AlCl3 on Ru(0001)-(1×1)-H with H in fcc hollow sites, adsorbed as the whole molecule, 0.99 per square nanometre by r2SCAN+rVV10 → shortest bond from adsorbate Al to surface Ru 2.78 Å, largest change in Al–Cl bond distance upon adsorption 0.065 Å